Computed values

* Si3C2 (Cm, #8): GFN1-xTB (tight binding) DOS near E_F (about ±0.4 eV) 0.197 states/eV per atom
* W4CrN5 (Amm2), O substituting for N (site 3 of 5), 10% O: PBEsol DOS near E_F (about ±0.4 eV) 0.573 states/eV per atom, spin polarisation in the vicinity of the Fermi level 18.90 %, total magnetization of the cell 3.954 Bohr magnetons
* MnP-type PtSi, Sn substituting for Si, 1 in 16: PBEsol DOS near E_F (about ±0.4 eV) 0.241 states/eV per atom
* MnFe2Co (P2/m, #10), Ni substituting for Fe, 12.5% Ni: r2SCAN DOS near E_F (about ±0.4 eV) 0.575 states/eV per atom, spin polarisation in the vicinity of the Fermi level -38.37 %, total magnetization of the cell 40.28 Bohr magnetons, maximum local spin moment 3.291 Bohr magnetons
* Ga (Cmce): PBE+D3 (remark: doubtful) DOS near E_F (about ±0.4 eV) 0.227 states/eV per atom
* ordered PtS0.5SeTe0.5 (P3m1, #156), neutral vacancy on the Pt sublattice (next to 3 S and 3 Te), 24-atom cell: r2SCAN+rVV10 DOS near E_F (about ±0.4 eV) 0.371 states/eV per atom
* HfTe2 (P-3m1, #164), neutral vacancy on the Hf sublattice, 27-atom cell: PBE+D3(BJ) DOS near E_F (about ±0.4 eV) 0.389 states/eV per atom
* HfTiBN (R3m), C substituting for N, 25% C: PBE DOS near E_F (about ±0.4 eV) 0.274 states/eV per atom
* HfMoCN (P3m1, #156): LDA DOS near E_F (about ±0.4 eV) 0.349 states/eV per atom
* Ge3C (P3m1, #156): PBEsol DOS near E_F (about ±0.4 eV) 0.151 states/eV per atom
* Ge5Si2C5 (Pm, #6): r2SCAN DOS near E_F (about ±0.4 eV) 0.050 states/eV per atom
* Fe2Ni (P-3m1), Pt substituting for Ni, 1 in 9: PBEsol DOS near E_F (about ±0.4 eV) 1.261 states/eV per atom, spin polarisation in the vicinity of the Fermi level -36.96 %, total magnetization of the cell 49.72 Bohr magnetons, maximum local spin moment 2.436 Bohr magnetons